Simulation summary

| crystal | space group | method | remark | result |
|---|---|---|---|---|
| CoCu | Pm-3m, No. 221 | MEAM (force field) | without LO-TO splitting | highest optical phonon frequency at Γ 244 cm⁻¹ |
| ZrFeCoGa | F-43m, No. 216 | optPBE-vdW | - | softest optical mode frequency at q = 0 (negative if unstable) 195.0 cm⁻¹ |